DFT results

Zr2GaB (space group R-3m, No. 166) by hybrid DFT (HSE06) => density of states within about 0.2 eV of the Fermi level 0.349 states/eV per atom, mean Fermi velocity 6.032 10⁵ m/s